[r2SCAN] sodium gallate (NaGaO₂) [R3̄m]: wavenumber of the highest-lying longitudinal polar phonon = 631 cm^-1
[r2SCAN+rVV10] CuMg2InSe4 [Cm] (remark: may be too low, without LO-TO splitting): high-frequency edge of the phonon DOS = 334 cm^-1